OFR2 run on Rb2P3N3 [Fmmm, No. 69] (remark: doubtful: the cell and its end members may not have kept one structure) finished: ΔH_mix relative to RbN3 (I4/mcm) and RbP3 (I4/mcm) = 113.6 meV/atom